La6SiC2I6 (C2/m) / r²SCAN+D3(BJ) / mean La-site bond distance (CN = 7): 3.157 Å